First-principles data

a-InGaZnO₄ model prepared by cooling at 270 K/ps, O atom (neighbours Zn at 1.89 Å (which has 4 O), Zn at 1.90 Å (4 O), In at 2.06 Å (5 O); 2.43 Å from the defect) at interstitial H (charge 0; as H on metal; nearest metals Zn at 1.8 Å, In at 2.1 Å, In at 2.7 Å, Ga at 3.2 Å and In at 3.5 Å) by DFT-r2SCAN (remark: a learned potential made the glass; the structure isn't a minimum in HSE06; this form is never the stable one in HSE06) → isotropic ¹⁷O hyperfine coupling -30.4 MHz, principal ¹⁷O hyperfine value (smallest in size) -7.4 MHz, principal ¹⁷O hyperfine value (middle in size) -7.5 MHz, principal ¹⁷O hyperfine value (largest in size) -76.2 MHz